Simulation summary

Within optB88-vdW//r²SCAN+rVV10, the reaction aniline → NHPh* + H* (by N-H scission, opening one of the surface's Si-N bonds) on β-phase Si3N4(0001) covered by 6.0 OH and 6.0 NH per nm² (simulation cell cross-section 1.50 nm²) (remark: not checked against measurements; the slab has a lower form) is found to have an energy of the adsorbed products relative to the separated reactants of 1.03 eV.
Within optB88-vdW//r²SCAN+rVV10, the reaction [C11H19O2]* + Hf(NMe2)4 → NMe2* + [C11H19O2]Hf(NMe2)3* (Hf(NMe2)4 = tetrakis(dimethylamido)hafnium) at a full inhibitor layer of 2,2,6,6-tetramethyl-3,5-heptanedione (enol) (bound by Hthd + OH* → C11H19O2* + H2O; 1.4 per nm²), less one molecule per cell, on OH-terminated amorphous SiO2 (4.1 OH nm⁻²) (simulation cell cross-section 1.45 nm²) (remark: not checked against measurements; one patch of a glass that a learned potential made; the slab has a lower form) is found to have an energy of the adsorbed products relative to the separated reactants of 0.69 eV.
Within optB88-vdW//rev-vdW-DF2, the reaction BCl* + H* → HCl* + B* on Co(0001) (remark: not checked against measurements) is found to have a ΔE_r (each adsorbed species calculated separately) of 2.02 eV.
the cleavage of cyclo[CH(SiI)CHCHCHCH]* into C5H5* and SiI* on the Si-terminated (10-11) facet of hexagonal-phase MoSi2 was studied in rev-vdW-DF2 (remark: not checked against measurements), where its ΔE_r (each adsorbed species calculated separately) equals 0.46 eV.
CH3C(C)C(CH3)O(a) → CH3C(C)C(CH2)O(a) + H(a) on the Ru(0001) facet was studied in rev-vdW-DF2 (remark: not checked against measurements), where its ΔE_r (each adsorbed species calculated separately) equals -0.25 eV.
Within optB88-vdW//r²SCAN+rVV10, the reaction C6H6N* + H2 → aniline + H* at a full inhibitor layer of aniline (bound by aniline → C6H6N* + ½ H2; 5.4 per nm²) on pristine Cu(111) (simulation cell cross-section 1.48 nm²) (remark: r2SCAN+rVV10 missed its lab check on layers' densities and losses) is found to have an energy of the adsorbed products relative to the separated reactants of -0.42 eV, an E(separated products) − E(separated reactants) of 0.51 eV, a ΔE_rxn (separated reactants → separated products, surface annealed) of 0.21 eV and a reaction energy for desorption of the gaseous product of 0.93 eV.
Within r²SCAN+rVV10//rev-vdW-DF2, the reaction chain-C6* → CCCCC* + C* on Si-terminated IrSi(011) (axes b < a < c) (chain-C6: a chain of bare carbon atoms) (remark: not checked against measurements) is found to have a ΔE_r (each adsorbed species calculated separately) of 0.77 eV.
CH3C(CH2)N(a) → CH3C(CH)N(a) + H(a) on the Mo(110) facet was studied in RPBE//rev-vdW-DF2 (remark: not checked against measurements), where its ΔE_r (each adsorbed species calculated separately) equals -0.39 eV.
the reaction Al(Me-amd)Cl* → Al(Me-amd)* + Cl* on Al-terminated θ-CuAl2(001) (Me-amd: N,N'-dimethylacetamidinate) was studied in RPBE//rev-vdW-DF2 (remark: this method puts whole depositions too far uphill), where its ΔE_r (each adsorbed species calculated separately) equals 0.52 eV.
Al(CH3)2ClF* → Al(CH3)2F* + Cl* on the Al-terminated Al3Ta(110) surface was studied in optB88-vdW//rev-vdW-DF2 (remark: this method puts whole depositions too far uphill), where its ΔE_r (each adsorbed species calculated separately) equals 0.15 eV.
CCHCHC(a) → CCHCC(a) + H(a) on the W(110) facet was studied in r²SCAN+rVV10//rev-vdW-DF2 (remark: not checked against measurements), where its ΔE_r (each adsorbed species calculated separately) equals -0.11 eV.
The reaction Mg(C5H5)2(g) + NH2* → NH(MgC5H5)* + C5H6(g) (exchange with a surface group; the two bonds swap partners) at a surface In atom on otherwise clean InN(10-10) (a neighbouring N bears H, 1.61 nm² cell) was studied in rev-vdW-DF2//r²SCAN+rVV10 (remark: not checked against measurements; the surface rearranged as it relaxed), where its E(separated products) − E(separated reactants) equals -0.38 eV, its reaction energy ΔE, separated reactants → adsorbed products (before desorption) equals -1.27 eV and its energy cost of desorbing the gaseous product from the surface equals 0.90 eV.
The reaction O-H* + Ru(tmm)(CO)3 → O-Ru(CO)3(tmm·H)* (Ru(tmm)(CO)3 = tricarbonyl(trimethylenemethane)ruthenium) at a full inhibitor layer of trimethoxy(propyl)silane (bound by Si(nPr)(OMe)3 + H* → SiC5H13O2* + CH4O; 2.0 per nm²), less one molecule per cell, on native oxide of tungsten, modeled as amorphous WO3 with 4.1 OH per nm² (simulation cell cross-section 1.46 nm²) was studied in rev-vdW-DF2//r²SCAN+rVV10 (remark: not checked against measurements; one patch of a glass that a learned potential made), where its energy of the adsorbed products relative to the separated reactants equals -0.35 eV.
Within RPBE//rev-vdW-DF2, (C5H5)Al(CH3CH(CH2)CH3)(a) → Al(CH3CH(CH2)CH3)(a) + C5H5(a) over Al/Co-terminated CoAl(110) (remark: this method puts whole depositions too far uphill; the program warned about an electronic state) is found to have a ΔE_r (each adsorbed species calculated separately) of -0.02 eV.
the reaction Rh(C2H4)2(acac)* → Rh(C2H4)2* + acac* on Rh(111) (acac: acetylacetonate) was studied in r²SCAN+rVV10//rev-vdW-DF2 (remark: this method puts whole depositions too far uphill; the slab's lower magnetic state isn't used), where its ΔE_r (each adsorbed species calculated separately) equals 0.02 eV.
The reaction Ru(dmpd)2 → C14H21Ru* + H* (by C-H scission; Ru(dmpd)2 = bis(2,4-dimethylpentadienyl)ruthenium) on amorphous MoO3 with 4.1 OH per nm² (a model of molybdenum's native oxide) (1.46 nm² cell) was studied in optB88-vdW//r²SCAN+rVV10 (remark: not checked against measurements; one patch of a glass that a learned potential made), where its energy of the adsorbed products relative to the separated reactants equals -0.25 eV.